Simulation summary

compound  space group  method  energy offset between the first and second valence bands [eV]
KNa4SnSb3  #14  r²SCAN+rVV10  0.00
K3HoBi2Se6  #12  r²SCAN+rVV10  0.21
Ba2Ca2Sb2O  I4/mmm  r²SCAN+rVV10  0.00
Cs2BeF4  Pnma  DFT (r2SCAN)  0.00
C12H22N4O10  #2  r²SCAN+rVV10  0.15
C16H12N8Zn  C2/c  r²SCAN+rVV10  0.00
SrBi2PdO6  #146  DFT (r2SCAN)  0.27
In3VO7  #63  DFT (r2SCAN)  0.00
BiP5O14  #62  DFT (r2SCAN)  0.00
LiTlBr4  I-4  r²SCAN+rVV10  0.00
CsTlHgCl6  P312  r²SCAN+rVV10  0.00
Rb5OIBr2  #71  r²SCAN+rVV10  0.50
ZrGeF6  #225  DFT (r2SCAN)  2.69
Na2BeSnF6  #1  DFT (r2SCAN)  2.53
Tl2TbDySe4  #10  r²SCAN+rVV10  0.98
wolframite-type GaTaO4  P2/c  DFT (r2SCAN)  0.00
Rb4La3BiS8  #166  r²SCAN+rVV10  0.22
Li2Sb(CO3)(PO4)  #11  DFT (r2SCAN)  0.00
Rb3InV2O8  P-3m1  DFT (r2SCAN)  0.00
C10H15NO2S  #4  r²SCAN+rVV10  0.00
CsAu3S2  #164  r²SCAN+rVV10  0.00
C8H17N3O4  #4  r²SCAN+rVV10  0.13
Li3Y2ScS6  #12  DFT (r2SCAN)  0.01
SrCa3Sn4O12  #6  DFT (r2SCAN)  0.04